Calculated properties

r2SCAN-D4/SMD//B3LYP-D4 predicts that aqueous silicon–hydrogen bond oxidation in the SiH(SiH<sub>3</sub>)<sub>2</sub>–H cluster model of Si with Br<sub>2</sub> as the oxidizer (etchant conc. 1 M, single-step oxidation, 3 added explicit H₂O) (remark: this method missed its lab check; rough, as its top isn't a saddle) has a Gibbs free energy barrier at 25 °C (largest rise from the reactants or any preceding minimum) of 38.5 kJ/mol and a common logarithm of the transition-state theory (TST) rate per bond per second in 1 molar etchant at 25 °C of 6.1.
PBE0-D3(BJ)/SMD//B3LYP-D4 gives cleavage of the Si–C bond in SiF<sub>3</sub>-CH<sub>3</sub>, a molecular model of low-k organosilicate glass, by aqueous HF (plus 3 explicit H2O, etchant conc. 1 M, proceeding associatively) (remark: this method missed its lab check) a Gibbs free energy barrier at 25 °C (largest rise from the reactants or any preceding minimum) of 139.0 kJ/mol and a common logarithm of the transition-state theory (TST) rate per bond per second in 1 molar etchant at 25 °C of -11.6.